DFT results

Tl2TaNbO6 (P4/mmm), +2% uniaxial strain along [110]
functional: PBEsol
remark: doubtful: the gap is so narrow that the bands may be crossed or inverted
calculated bandgap energy: 0.02 eV

monoclinic O6Sn5 (P21/c), +3.6% uniaxial strain along [001], other dimensions held
functional: vdW-DF-cx
remark: doubtful
directionally averaged hole effective mass (harmonic mean): 0.798 mₑ